We ran HISS on a Si dangling bond (backed by two Si and one Ge, a centre of the Pb family) near the interface of SiO2 on pseudomorphic Si0.75Ge0.25(001) with the in-plane lattice constant of Si (0.9 Å into the Si0.75Ge0.25 from interface 1, total charge 0, reaction: Si• + NH3 → Si-NH2 + H) (remark: one path at one site in one model; the bonds that change differ from those named; the released atom ends up bonded, not free; may include a change elsewhere in the stack; the products have a lower arrangement; not checked against measurements) and found that its formation energy of the final state from the neutral dangling bond and gas-phase NH3 is 0.15 eV.

We ran rev-vdW-DF2 on the reaction Ta((CH3)3CN)(N(CH3)2)3* → Ta(CH3C(CH2)(CH3)N)(N(CH3)2)3* + H* on Si-terminated TaSi2(10-12) (remark: this method missed its lab check) and found that its activation barrier relative to the adsorbed reactant is 1.42 eV and its apparent activation barrier, referenced to the gas-phase reactant is -0.88 eV.

We ran r2SCAN+rVV10 on RP-structured Ca2ZrO4 (Pbca film, -2% equibiaxial strain in the (001) film plane) (remark: not checked against measurements) and found that its average distance from Ca to its bonded neighbors is 2.335 Å, its minimum first-shell bond length R_min of Ca is 2.250 Å, its effective coordination number of Ca is 5, its maximum displacement of calcium atoms from their ideal sites is 0.33 Å, its average distance from Zr to its bonded neighbors is 2.086 Å and its minimum first-shell bond length R_min of Zr is 2.078 Å.

We ran PBEsol on Si randomly substituted for Co in CoSi (space group P2_13, no. 198) (3.1 defects per 100 lattice sites, i.e. 6% of the Co sublattice) and found that its DOS at E_F is 0.39 states/(eV atom).

We ran HSE06 on r2SCAN geometries on a Zn atom (bonded to 4 O; 3.70 Å from the defect) at an O vacancy (charge +2; the missing O was bonded to 4 Zn; nearest metals Zn at 2.4 Å, Zn at 2.5 Å, Zn at 2.5 Å, Zn at 2.6 Å and Zn at 2.8 Å) in amorphous In-Zn-O with In:Zn = 1:3 (remark: such values missed their lab check; a learned potential made the glass) and found that its ⁶⁷Zn quadrupole coupling C_Q (eQV_zz/h) is 16.6 MHz.

We ran transition-state theory on RPBE with r2SCAN+rVV10's prefactor on a single Mo adatom on Cu(100) with Pt in a quarter of its top layer (remark: not checked against measurements; functionals disagree on its spin; the added element's arrangement is assumed) and found that its jump rate per path along the easiest diffusion direction at 25 °C is 69 s⁻¹, its jump rate per path along the easiest diffusion direction at 100 °C is 9400 s⁻¹, its jump rate per path along the easiest diffusion direction at 250 °C is 2.6e+06 s⁻¹ and its jump rate per path along the easiest diffusion direction at 400 °C is 5.7e+07 s⁻¹.

We ran PBE0-D3(BJ)/SMD//B3LYP-D4 with no outer waters on the aqueous conversion of [Cu(C2H3O2)2(H2O)3] (square pyramidal, doublet, ligand bound by 2 carboxyl O) to [Cu(C2H3O2)2(H2O)2] (square pyramidal, doublet, ligand bound by 3 carboxyl O) (balanced by liquid water; ligand, in any protonation state: acetate) (remark: not checked against measurements) and found that its ΔG°(25 °C) is -1.0 kJ/mol.

We ran PBEsol (partly with r2SCAN force constants) + T-matrix and Boltzmann transport on H on C's site in 4H-SiC (space group P63mc) (4H polytype, quasi-cubic (k) C site, charge +1, H relaxed off the site, no free-carrier scattering, averaged over directions) (remark: the same calculation in r2SCAN missed its lab check on dopants that give free carriers; the defect's scattering is probably a little low; from a small supercell, whose images affect the defect strongly; rough, as an atom is too loosely held to be harmonic) and found that its critical defect concentration for a 10% drop in κ_L at 300 K is 1.3e+18 per cm³ and its critical defect concentration for a 50% drop in κ_L at 300 K is 2.5e+19 per cm³.

When yttrium substituting for gallium (Y_Ga) in CuAu-ordered Ga0.5Al0.5As (space group P-4m2, no. 115) (atomically ordered alloy, each species in equilibrium with its pure elemental phase) is calculated with rev-vdW-DF2 with HSE06 band edges (remark: not checked against measurements), the formation energy (E_F = E_g/2) is -0.28 eV and the q minimizing the formation energy E_f(q) at E_F = E_g/2 above the VBM is 0.00 e.

We ran r2SCAN on interfacial P in the Ir(111)/Ta-TaN(0001) coincidence interface (Ta-terminated TaN, WC structure type) (A = 1.02 nm² per solute, coincidence lattice of 16:13 surface meshes, azimuthal rotation 13.9°, TaN strained by 2.7% and 2.7%) (remark: not checked against measurements; an idealized interface, with no sites tried inside the TaN) and found that its solute binding energy at the most stable site relative to a substitutional site in bulk Ir, negative if bound is -1.22 eV.

When an O atom (bonded to 2 Ga and 1 Zn; 2.64 Å from the defect) at an O vacancy holding two H (charge +2; as one H on metal and a hydroxyl; the missing O was bonded to 1 In, 1 Ga and 1 Zn; nearest metals Zn at 1.9 Å, In at 2.1 Å, Ga at 2.7 Å, Zn at 3.4 Å and Zn at 3.4 Å) in amorphous InGaZnO4 with a low mass density of 5.53 g cm⁻³ is calculated with r2SCAN (remark: not checked against measurements; a learned potential made the glass; without the cell's charged background, about 0.2 eV higher per unit of positive charge; with the core hole its sign may differ), the initial-state ΔBE(O 1s) vs. the O mean in the defect-free film is 0.87 eV and the O 1s binding energy shift in the initial-state approximation, relative to the same atom without the defect is 0.34 eV.

We ran r2SCAN with spin–orbit coupling + Boltzmann transport with a constant mean free path on KHg (space group P-1, no. 2) (relaxed using the r2SCAN functional, a the shortest axis and c the longest) (remark: not checked against measurements) and found that its three-axis average of the transverse orbital MR at a field-mean free path product of 100 T nm is 1.7 %, its three-axis average of the transverse orbital MR at a field-mean free path product of 1000 T nm is 46 %, its longitudinal orbital MR ratio [ρ(B) − ρ(0)]/ρ(0) at Bℓ = 100 T nm, three-axis mean is 0.73 % and its longitudinal orbital MR ratio [ρ(B) − ρ(0)]/ρ(0) at Bℓ = 1000 T nm, three-axis mean is 16 %.

We ran HSE06 on Re on W's site beside O on Se's site in free-standing monolayer 2H-WSe2 (remark: a charge is only barely stable; such values missed their lab check) and found that its acceptor ionization energy (0/−1) is 1.98 eV, its E_c − ε(0/−1) is 0.10 eV and its vacuum-referenced (0/-1) charge transition level is -3.50 eV.

We ran B3LYP-D4/C-PCM on the first intermediate in the aqueous cleavage of the Si-O bond of Si(CH3)2(OH)-OSi(OH)3 (a cluster model of a low-k organosilicate) by water (3 further explicit waters, in pure water, associative path; at this point: adduct) and found that its interatomic distance r(Si-O) for the bond to the departing group is 1.861 Å.

When S substituting for Ti at the coincidence interface of C54 TiSi2(001) with two sheets of graphene (one solute atom per 0.59 nm², matched at 1:4 surface cells, rotated by 0.1°, graphene strained by -2.8% and -3.4%, with a the shortest axis and c the longest) is calculated with RPBE+D4 (remark: not checked against measurements; an idealized interface, with no sites tried inside the graphene; the solute relaxes over 1 Å off that site), the impurity segregation energy at the most favourable site with respect to a substitutional lattice site in bulk TiSi2 (negative = exothermic) is -3.96 eV.

When polar orthorhombic (Pca2_1) ZrO2, Al on 12.5% of cation sites, Ge on 6.25% of cation sites, compensating O vacancies on 3.12% of O sites (relaxed lattice parameters and positions (zero stress), one Zr26Al4Ge2O62 SQS, no configurational averaging) is calculated with HSE06 (remark: not checked against measurements; the polar phase is strongly distorted; uncertain, as one strain is very soft), the Hill-averaged bulk modulus is 130 GPa and the polycrystalline shear modulus in the Hill approximation is 58 GPa.

When the reaction [C4H7O2]* + Ru(EtCp)2 → EtCp* + [C4H7O2]Ru(EtCp) (Ru(EtCp)2 = bis(ethylcyclopentadienyl)ruthenium) at a full inhibitor layer of butanoic acid (bound by nPrCOOH + OH* → C4H7O2* + H2O; 3.4 per nm²) on a-SiO2 with an OH site density of 4.1 sites/nm² (slab cell with a surface area of 1.45 nm²) is calculated with ωB97M-V//r2SCAN+rVV10 (remark: not checked against measurements; a higher saddle may lie on the way; from a constrained structure, not a true saddle; one patch of a glass that a learned potential made; the slab has a lower form), the apparent activation energy relative to the separated reactants is 3.23 eV and the activation barrier relative to the adsorbed state is 4.23 eV.

When the elementary step AlClI* + * → AlCl* + I* on θ-CuAl2(001) with Al termination is calculated with optB88-vdW//rev-vdW-DF2 (remark: the same calculation in rev-vdW-DF2 missed its lab check; the saddle has no imaginary mode on a rigid slab), the activation barrier relative to the adsorbed reactant is 0.32 eV.

We ran RPBE//rev-vdW-DF2 on CHCO(ads) → CHC(ads) + O(ads) on the Ni(111) surface and found that its activation barrier relative to the adsorbed reactant is 1.88 eV.

When polar orthorhombic (Pca2_1) Hf0.5Zr0.5O2, Gd on 6.25% of cation sites, Si on 3.12% of cation sites, compensating O vacancies on 1.56% of O sites (relaxed lattice parameters and positions (zero stress), one Zr15Hf14Gd2SiO63 SQS, no configurational averaging) is calculated with r2SCAN+rVV10, the average volume per cation is 33.88 Å^3 and the average polar anion displacement relative to the fluorite structure is 0.247 Å.

When carbon substituting for aluminum (C_Al) in cubic AlP (charge state +1, free-carrier scattering neglected, defect concentration 1 × 10²⁰ cm⁻³, T = 300 K, RTA) is calculated with r2SCAN + T-matrix and Boltzmann transport (remark: this method missed its lab check on dopants that give free carriers; the defect's scattering is probably a little low), the phonon frequency at 50% cumulative lattice thermal conductivity is 2.4 THz and the phonon mean free path at 50% cumulative thermal conductivity is 410 nm.

When an O atom (neighbours In at 2.12 Å (which has 5 O), Zn at 2.15 Å (4 O), In at 2.17 Å (6 O), In at 2.29 Å (6 O)) in amorphous In-Ga-Zn oxide (In:Ga:Zn = 3:1:2) (defect-free, quenched sample 6) is calculated with r2SCAN ΔSCF (remark: not checked against measurements; a learned potential made the glass), the O 1s core-level shift (CLS) from the mean O binding energy in the pristine film is -0.09 eV.

When a free-standing (001) film of 3 cation layers cut from polar orthorhombic (Pca21) Hf0.5Zr0.5O2 (polar axis c, Hf and Zr in alternate planes, with 1 × (F⁻ added on the positive face and O replaced by F on the negative face) per 26 Å² cell) is calculated with r2SCAN+rVV10 (remark: the same calculation in HSE06 missed its lab check; the k-mesh can miss a band edge), the bulk-based ionization potential (IP) of the positive polar face is 6.83 eV and the ionization energy from the bulk VBM at the negative polar surface is 8.16 eV.

When the reaction MoF6 → MoF6* (between the inhibitors) at a full inhibitor layer of butylphosphonic acid (bound by BuPO3H2 → PC4H10O3* + ½ H2; 5.6 per nm²), less one molecule per cell, on bare TiN(100) (1.78 nm² cell) is calculated with r2SCAN+rVV10 (remark: not checked against measurements), the energy of the adsorbed products relative to the separated reactants is -3.54 eV.

When F⁻ formation from gaseous ZrF2(NH2) by electron-induced ion-pair dissociation, leaving ZrF(NH2)⁺ is calculated with r2SCAN-D4//ωB97X-D3(BJ) (remark: not checked against measurements), the thermochemical threshold at 0 K is 10.18 eV.

We ran LAK on r2SCAN geometries on an O atom (bonded to 2 In and 1 Ga; 3.45 Å from the defect) at an O vacancy holding two H (charge +2; as one H on metal and a hydroxyl; the missing O was bonded to 2 In and 1 Ga; nearest metals Ga at 1.9 Å, In at 2.1 Å, In at 2.2 Å, Ga at 3.2 Å and Ga at 3.2 Å) in amorphous indium gallium zinc oxide with an atomic ratio of In:Ga:Zn = 1:3:2 (remark: such values missed their lab check; a learned potential made the glass) and found that its C_Q(¹⁷O) is 3.70 MHz.

We ran r2SCAN+rVV10 on Co(CO)3(NO) adsorbed on bare cubic TaN(100), distorted (coverage 0.65 per nm², intact) (remark: a lower magnetic state wasn't used; distant slab atoms move, so it may depend on the cell's size; the thin slab distorts; the surface is metastable, as it has a lower form) and found that its distortion energy of the surface on adsorption is 4.14 eV, its energy cost of distorting the adsorbate from its free geometry to its adsorbed geometry is 5.39 eV, its interaction energy of the strained adsorbate and surface in the distortion/interaction analysis is -13.88 eV and its nonlocal dispersion component of E_ads is -0.66 eV.

We ran HSE06 on r2SCAN geometries on Zn_In at the (10-10) IDB* inversion domain boundary in InN (space group P6_3mc, no. 186) (net charge -1 e) (remark: not checked against measurements) and found that its segregation energy at the site closest to the fault plane (negative = bound) is -0.069 eV.

When one impact of a neutral 15 eV He atom on clean W(100) surface (perpendicular impact on a slab at 0 K, lateral offsets of 1.87 and 1.94 Å from two uppermost W atoms, depth positive below the highest host atom and negative above) is calculated with r2SCAN molecular dynamics (remark: one trajectory, not a mean), the projectile kinetic energy at 15.4 fs is 0.51 eV, the projectile kinetic energy at 18.5 fs is 8.65 eV, the projectile kinetic energy at 24.3 fs is 12.78 eV, the projectile kinetic energy at 26.9 fs is 13.44 eV, the projectile kinetic energy at 29.4 fs is 13.66 eV and the projectile kinetic energy at 34.4 fs is 13.77 eV.

When Cl on O's site in amorphous In-Ga-Zn oxide (In:Ga:Zn = 4:1:1) (at an O site originally bonded to Zn at 1.96 Å, In at 2.09 Å, In at 2.14 Å, In at 2.20 Å, Fermi level at the conduction band minimum, against ½Cl2 and ½O2) is calculated with HSE06 (remark: a learned potential made the glass; not checked against measurements; one site in one model; includes a lasting rearrangement of the glass), the energy of formation for charge state +1 is 1.64 eV.

We ran r2SCAN with HSE06 band edges on arsenic substituting for sulfur (As_S) in zincblende ZnS (space group F-43m, no. 216) (best-case growth conditions for incorporation, μ_As = -0.22 eV and μ_S = -1.75 eV with the elemental standard states as zero) (remark: an unsure finite-size correction; not checked against measurements) and found that its defect formation energy ΔH_D,q (q = +3, E_F = E_V) is 1.32 eV.

When an interstitial molybdenum atom (Mo_i) in monoclinic HfO2 (space group P2_1/c, no. 14) (net magnetization 1 μB (q = +1), 0 μB (q = 0)) is calculated with DD-r2SCAN (remark: the spin is unsure; such barriers missed their lab check, and real ones can be far lower), the classical barrier for electron capture at charge state +1 (configuration-coordinate diagram) is 0.20 eV and the Marcus barrier height for electron trapping at the defect with charge +1 is 0.16 eV.